DFT results

LaCoGa₅ [P4/mmm] by r²SCAN -> heat of formation -0.39 eV per atom